Simulation summary

HSE06 ΔSCF on r2SCAN+rVV10 geometries run on clean monoclinic HfO₂(1̄11) slab, surface Hf atom (bonded to 6 O, and to F of the adsorbate; 1.2 Å below the adsorbate-free surface's top heavy atom) beside intact adsorbed SF6, adsorbed at a surface density of 0.76 × 10¹⁴ per cm² (remark: its lab check passed, but had no case like this; its calibration, in a metal, may not carry over; less sure for a transition metal in a compound) finished: Hf 4f7/2 core-level binding energy (CLBE, from the surface's pre-adsorption vacuum level, aligned to one measured peak) = 21.86 eV
LAK on r2SCAN geometries run on amorphous InGaZnO4, In atom (neighbours O at 2.10, 2.11, 2.12, 2.15 and 2.21 Å; nearest metal Ga at 3.00 Å; 2.42 Å from the defect) at an O vacancy (charge +1; the missing O was bonded to 2 In and 2 Zn; nearest metals In at 2.1 Å, Zn at 2.4 Å, In at 2.4 Å, Zn at 2.8 Å and Zn at 3.8 Å) (remark: not checked against measurements; a learned potential made the glass; it may ionize in a larger cell; the isotropic part lacks core polarization; this form is never the stable one in HSE06) finished: isotropic part of the ¹¹⁵In hyperfine tensor = 147 MHz, ¹¹⁵In HFCC (smallest-magnitude principal component) = 143 MHz, principal value of A(¹¹⁵In) with the second-largest magnitude = 145 MHz, ¹¹⁵In HFCC (largest-magnitude principal component) = 155 MHz
HSE06-D3(BJ)//r2SCAN+rVV10 run on Si(100)-(2×1), with one H on each dimer atom, etch step (*Si)2(*SiH)SiCl + HCl(g) → (*Si)2SiCl2 + *SiH2 (HCl breaking the Si-Si dimer bond), 1.18 nm² cell (remark: not checked against measurements) finished: ΔE_rxn (separated reactants → product) = -0.76 eV
transition-state theory on r2SCAN+rVV10 run on amorphous SiO2 with 4.1 OH per nm², reaction O-[C4H12NSi]* + Ru(EtCp)2 → O-Ru(EtCp)* + [C4H12NSi]EtCp (Ru(EtCp)2 = bis(ethylcyclopentadienyl)ruthenium) at a full inhibitor layer of bis(dimethylamino)dimethylsilane (bound by SiMe2(NMe2)2 + H* → SiC4H12N* + C2H7N; 2.1 per nm²), 1.45 nm² cell, gas at 10 Pa (remark: not checked against measurements; from a constrained structure, not a true saddle; one patch of a glass that a learned potential made; the final products' energy is unknown; the slab has a lower form; with estimated vibrations) finished: log10 of the net turnover frequency in s⁻¹ at 150 °C, neglecting competing reactions = -45.5, log10 of the net turnover frequency in s⁻¹ at 250 °C, neglecting competing reactions = -37.5, log10 of the net turnover frequency in s⁻¹ at 350 °C, neglecting competing reactions = -32.0
r2SCAN + T-matrix and Boltzmann transport run on AlAs (aluminum arsenide), substitutional Si on the As site, charge state -1, free-carrier scattering neglected, defect concentration 1 × 10²⁰ cm⁻³, T = 300 K, RTA (remark: this method missed its lab check on dopants that give free carriers; the defect's scattering is probably a little low) finished: upper cutoff frequency for 50% of the cumulative phonon thermal conductivity = 2.1 THz, phonon mean free path at 50% cumulative thermal conductivity = 300 nm
optB88-vdW//rev-vdW-DF2 run on N₂H₄ adsorbate on Cu(111) (remark: the same calculation in rev-vdW-DF2 missed its lab check on binding energies) finished: Gibbs free energy change on adsorption (harmonic) at 200 °C and 10 Pa = 0.33 eV, Gibbs free energy change on adsorption (harmonic) at 300 °C and 10 Pa = 0.56 eV, Gibbs free energy change on adsorption (harmonic) at 400 °C and 10 Pa = 0.78 eV
ωB97M-V//ωB97X-D3(BJ) run on gaseous VO(OMe)3, name: trimethoxooxovanadium finished: cation relaxation energy (E_relaxed − E_neutral geometry) = -0.42 eV, ΔE_relax (anion, neutral geometry → anion geometry) = -1.06 eV
r2SCAN run on corundum (alumina), substitutional Ge on the Al site neighboring substitutional N on the O site, charge state 0 (remark: such values missed their lab check) finished: initial-state ΔBE(O 1s) vs. defect-free crystal (single atom at r = 3.3 Å from defect center) = -0.20 eV, initial-state ΔBE(O 1s) vs. defect-free crystal (single atom at r = 3.4 Å from defect center) = -0.20 eV
LAK on r2SCAN geometries run on a-In–Ga–Zn–O with cation ratio In:Ga:Zn = 5:1:6, O atom (of a hydroxyl; neighbours Zn at 2.03 Å (which has 6 O), In at 2.16 Å (5 O); H at 0.968 Å; 0.97 Å from the defect) at interstitial H (charge -1; as a hydroxyl; nearest metals Zn at 2.5 Å, In at 2.6 Å, In at 2.6 Å, Ga at 2.7 Å and Zn at 2.9 Å) (remark: such values missed their lab check; a learned potential made the glass; it may ionize in a larger cell; metals trap two of the electrons, and in HSE06 such forms are almost never as stable as charge +1) finished: ¹⁷O quadrupolar coupling constant C_Q = -7.01 MHz, quadrupole asymmetry parameter η = 0.39
a collision-limit estimate on ωB97M-V//PBE0-D3(BJ) run on the gas-phase reaction GeCl3(NHtBu) → GeCl3 + NHtBu (remark: not checked against measurements) finished: log10(k∞,max/s⁻¹) at 200 °C = -16.1, log10(k∞,max/s⁻¹) at 300 °C = -9.8, log10(k∞,max/s⁻¹) at 400 °C = -5.3
r2SCAN molecular dynamics run on ordered Si₀.₅Ge₀.₅ [F4̄3m], Si primary knock-on atom (PKA), one 11.9 eV recoil event along [-1 1 0.2] in a 144-atom cell at 0 K, 4-fold coordinated by Ge, launched 43° from the vector to a bonded neighbour, initial line of flight passing 0.5 Å from the Si atom 3.9 Å ahead finished: number of surviving Ge vacancies = 0.00, number of surviving Si vacancies = 1, total number of atoms left in interstitial, off-lattice or antisite positions = 1, number of replacement atoms (excluding antisites) = 0.00, final displacement of the primary knock-on atom = 4.7 Å
rev-vdW-DF2 run on gaseous Cu4(C3H9O3P)4(O2CCF3)4 (C3H9O3P has SMILES COP(OC)OC), from the crystal with space group P-1, 2 formula units per primitive cell, an ordered model of a disordered crystal finished: permanent electric dipole moment (μ) = 1.53 D, minimum harmonic wave number = 11 1/cm, mean r(Cu–O) = 2.072 Å, mean r(Cu–P) = 2.125 Å
harmonic transition-state theory on optB88-vdW//rev-vdW-DF2 run on *SiCl₂I → *SiCl₂ + *I on TaSi₂(101̄2) (Si-terminated) (remark: the same calculation in rev-vdW-DF2 missed its lab check on barriers) finished: log10 of the forward rate constant in s⁻¹ at 200 °C = 11.7, log10 of the forward rate constant in s⁻¹ at 300 °C = 11.9, log10 of the forward rate constant in s⁻¹ at 400 °C = 12.0
r2SCAN+rVV10 run on Ta(NtBu)(NEt2)3 adsorbed on bare NiSi(010), in the setting Pnma, whose b is the shortest axis, 0.44 intact molecules per nm² (remark: the thin slab distorts; the surface is metastable, as it has a lower form) finished: shortest adsorbate–surface N–Ni distance = 2.10 Å, shortest adsorbate–surface N–Si distance = 1.93 Å, maximum adsorption-induced Ta–N bond length change = 0.199 Å, maximum adsorption-induced C–N bond length change = 0.042 Å, maximum change in C–C bond length upon adsorption = -0.012 Å
r2SCAN+rVV10 run on a-Si₃N₄ slab terminated by NH₂ (4.3 nm⁻²) and NH (4.3 nm⁻²), reaction N-H* + MoOF4 → N-MoOF3* + HF at a full inhibitor layer of acetylacetone (enol) (bound by Hacac + NH2* → C5H7O2* + NH3; 3.4 per nm²), less one molecule per cell,, in-plane cell area 1.16 nm² (remark: one patch of a glass that a learned potential made; the slab has a lower form) finished: Mo–N distance of the forming or breaking bond in the activated complex = 2.04 Å, N–H distance of the forming or breaking bond in the activated complex = 1.42 Å, Mo–F distance of the forming or breaking bond in the activated complex = 2.33 Å, H–F distance of the forming or breaking bond in the activated complex = 1.05 Å
HSE06 run on 1T-tantalum carbosulfide, geometry optimized at the r²SCAN level (remark: without dispersion, so weakly bound layers or chains may lie too far apart) finished: ρ₀λ product along a (constant mean free path approximation) = 13.5 ×10⁻¹⁶ Ω m², ρλ along the c axis at constant λ = 575 ×10⁻¹⁶ Ω m², resistivity times electron mean free path (same λ for all states, from the directional mean of the conductivity) = 20.1 ×10⁻¹⁶ Ω m²